Calculated properties

compound  symmetry  system  functional  remark  result
amorphous InGaZnO4 (cooled at 270 K/ps)  -  Zn atom (bonded to 5 O; 2.90 Å from the defect) at interstitial H (charge +1; as a hydroxyl; nearest metals Zn at 2.6 Å, In at 2.6 Å, In at 2.7 Å, Zn at 2.9 Å and Ga at 3.2 Å)  HSE06 on r2SCAN geometries  such values missed their lab check; a learned potential made the glass; includes a lasting rearrangement of the glass  quadrupole coupling C_Q of ⁶⁷Zn 11.7 MHz
adsorbate-free Pt(111)  -  O atom (bonded to H and C) of intact adsorbed acetic acid, coverage = 0.94/nm2  r2SCAN on r2SCAN+rVV10 geometries  -  Bader charge of O (ground state) -1.23 e; Bader charge of O (with the core hole, counting its charge) -0.79 e; adsorbate's gain of Bader electrons with the core hole (which overstates the charge transfer) 0.48
bare Ag(111) substrate  -  ordered monolayer of the alkyne C12H5F17 (R-C≡CH → RCC* + ½ H2, R = 1H,1H,2H,2H-perfluorodecyl), molecular coverage 3.47 nm⁻², 1 per periodic cell  rev-vdW-DF2  this kind of calculation missed its lab check; such changes were mostly too negative  change in work function on coating 0.41 eV
wurtzite ZnO  P63mc  S on O's site next to a vacancy of Zn, charge -2, Cs symmetry, local vibrational mode: the 2nd highest of 4 found about its light atoms, in a phonon gap  r2SCAN meta-GGA  its lab check passed, but had no case like this  isotope shift of the harmonic wavenumber (³⁴S in place of ³²S at the defect's S) -6.0 cm-1
amorphous In-Zn oxide (In:Zn = 5:1)  -  O atom (bonded to 4 In; 3.07 Å from the defect) at an O vacancy (charge +2; the missing O was bonded to 3 In; nearest metals In at 2.1 Å, In at 2.1 Å, In at 2.7 Å, Zn at 3.0 Å and In at 3.8 Å)  r2SCAN meta-GGA  not checked against measurements; a learned potential made the glass; without the cell's charged background, about 0.2 eV higher per unit of positive charge; with the core hole its sign may differ  initial-state O 1s binding-energy shift (relative to its element's mean in the defect-free film) 0.38 eV; initial-state O 1s binding-energy shift (relative to the same atom without the defect) 0.23 eV
O vacancy in the interfacial region between an amorphous Al₂O₃ film and the SnO(001) substrate  -  7.6 Å into the SnO from interface 2, at a site bonded to 4 Sn, Fermi level at the VBM of SnO, against O2 molecules  HISS  one site in one model; not checked against measurements  formation energy (charge +1) 4.31 eV; formation energy (charge 0) 4.26 eV
1L-ZrS₂ on polar 1L-CuInP₂Se₆  -  √3×√3/1×1 supercell, twist angle 30°, polar layer strained to match, its polarization pointing toward ZrS₂, which is on its Cu side  r2SCAN+rVV10  not checked against measurements  valence band offset (ZrS2's edge minus the polar layer's) -1.134 eV; valence band edge of ZrS2 relative to the vacuum below the polar layer -7.070 eV; conduction band offset (ZrS2's edge minus the polar layer's) -1.072 eV; conduction band edge of ZrS2 relative to the vacuum below the polar layer -5.532 eV
clean Ge(111) 2×2 surface with Ge adatoms  -  reaction Ga(CH3)3(g) → Ga(CH3)2* + CH3* (dissociative adsorption; Ga(CH3)2 goes to the Ge rest atom and CH3 to the Ge adatom) at an adatom and the nearest rest atom (bare Ge and bare Ge), surface cell area 1.66 nm²  r2SCAN+rVV10  not checked against measurements  adsorption energy before reaction (negative if bound) -0.85 eV; reaction energy (from the separated reactants to the product) -1.46 eV
reaction SiH₄* → SiH₃* + H* on Ni/Si-terminated NiSi(111) precovered with 1.9 (Cp) per nm²  -  1.54 nm² surface supercell  harmonic transition-state theory on rev-vdW-DF2  this method missed its lab check on clean surfaces' barriers; the surface itself rearranges; any barrier to entering the layer is left out  log10 of the reaction probability per collision from the gas (300 °C, if the layer doesn't block it) -1.1
TS3 of aqueous Si-O bond cleavage in Si(OSiH₃)(OH)F-OSiH₃ (a SiO₂ cluster model) by H₃PO₄ with H₃O⁺  -  3 further explicit waters, etchant at 1 mol/L, its parts already together, associative path; at this point: Si-O breaks  B3LYP-D4/C-PCM  -  Si-O distance (bond to the leaving group) 2.282 Å; magnitude of the imaginary frequency 103 cm-1
reaction HF* → F* + H* on RuAl(110)  -  -  non-spin-polarized r2SCAN+rVV10//rev-vdW-DF2  the same calculation in rev-vdW-DF2 missed its lab check; these minima needn't be the lowest  forward barrier from the local minimum just before the transition state 0.181 eV; reverse barrier from the local minimum just after the transition state 1.724 eV
diamond cubic Si  -  C–Au complex (C_Si–Au_Si), energetically preferred configuration in each charge state  HSE06 hybrid DFT  -  lowest principal value of the elastic dipole (positive if it expands the crystal) (charge +1, Fermi level at the valence band top) -20.3 eV; middle principal value of the elastic dipole (positive if it expands the crystal) (charge +1, Fermi level at the valence band top) -20.3 eV; highest principal value of the elastic dipole (positive if it expands the crystal) (charge +1, Fermi level at the valence band top) 0.4 eV